Simulation summary

amorphous InGaZnO4 (cooled at 270 K/ps), O atom (bonded to 3 Ga and 1 Zn; to 2 Ga and 1 Zn without the defect; 3.66 Å from the defect) at interstitial H (charge -1; as a hydroxyl; nearest metals Zn at 2.3 Å, In at 2.5 Å, In at 2.6 Å, In at 2.7 Å and In at 2.9 Å) / LAK on r2SCAN geometries (remark: such values missed their lab check; a learned potential made the glass; metals trap two of the electrons, and in HSE06 such forms are almost never as stable as charge +1) / ¹⁷O NMR quadrupolar coupling parameter C_Q 2.42 MHz